Computed values

With PBEsol+DMFT at 600 K with a fixed double counting, paramagnetic, we obtain for Co₂Ni [Fd3̄m] (double counting: fixed, bands: pbesol, kelvin: 600) a gap in the paramagnetic DMFT spectral function of 0.0 eV, a DMFT mass enhancement of 2.57, a coefficient of the T-linear electronic heat capacity per formula unit in DMFT of 93.6 mJ/(mol K²), a largest persistent on-site moment along one axis in the paramagnetic DMFT solution of 0.96 μB and a largest instantaneous local magnetic moment along one axis from DMFT of 1.63 μB. With r2SCAN, we obtain for Ti₆Ge [P6₃/m] a volume per atom of 16.6 Å^3/atom.